DFT results

DFT (PBEsol) predicts that an isolated Re adatom on Ti(0001) (remark: the program warned about an electronic state) has a distance to the nearest Ti atom (at the easiest hop's saddle) of 2.27 Å, a height above the clean surface's outermost atom (at the easiest hop's saddle) of 1.51 Å and a magnitude of its Hirshfeld spin moment (at the easiest hop's saddle) of 0.00 μB. r2SCAN+rVV10 predicts that a single Ru adatom on Cu(111) with Ti in a quarter of its top layer (remark: the added element's arrangement is assumed) has a distance to the nearest Ti atom (at its lowest site) of 1.97 Å, a height above the clean surface's outermost atom (at its lowest site) of 1.63 Å, a Bader charge (at its lowest site) of -0.39 e and a magnitude of its Hirshfeld spin moment (at its lowest site) of 0.01 μB.